DFT results

HfZrSnSe5Te [Cm] by DFT-PBEsol (remark: doubtful: it includes the strain energy of another functional's geometry) -> energy of mixing from Hf2SnSe5Te and Zr2SnSe5Te in the Cm structure -0.913 meV/atom